1. Ta3Li2 in No. 139, in the unit cell of Ta3Cu2: r²SCAN (remark: without LO-TO splitting) ω_max(Γ) 479 cm⁻¹
2. MoRu3 in No. 194: r²SCAN (remark: without LO-TO splitting) ω_max(Γ) 236 cm⁻¹
3. epsilon-TaN in No. 189, (0001) in-plane biaxial strain of -1.6%: r²SCAN (remark: without LO-TO splitting) ω_max(Γ) 736 cm⁻¹
4. TiCrNiAl in No. 216, +2.4% uniaxial deformation along [001]: GGA-PBEsol (remark: without LO-TO splitting) ω_max(Γ) 334 cm⁻¹